Computed values

Crystal & System & Method & Remark & Initial-state Zn 1s binding-energy shift (relative to its element's mean in the defect-free film) [eV] & Initial-state Zn 1s binding-energy shift (relative to the same atom without the defect) [eV] \\
\hline
amorphous InGaZnO4 & Zn atom (bonded to 4 O; 3.57 Å from the defect) at an O vacancy (charge 0; the missing O was bonded to 2 In and 2 Zn; nearest metals In at 1.7 Å, Zn at 1.8 Å, In at 2.4 Å, Ga at 3.0 Å and Zn at 3.5 Å) & DFT (r2SCAN) & not checked against measurements; a learned potential made the glass; includes a lasting rearrangement of the glass; with the core hole its sign may differ & -0.34 & -0.27 \\